Calculated properties

formula	symmetry	functional	result
Li2MgCdAs2	P-4m2	r2SCAN	E_above_hull 2 meV atom⁻¹; cohesive energy Ec 2.69 eV per atom; density ρ 4.15 g cm⁻³
Co6InAs4	P-6m2	r2SCAN	magnetization M 0.0 Bohr magnetons per atom
Ba11Sb10	Immm	r2SCAN+rVV10	bulk modulus B 32 GPa
BaZnIn2Sn	I4mm	r2SCAN	average interband dielectric loss factor ε″ over the 800–2500 nm band 30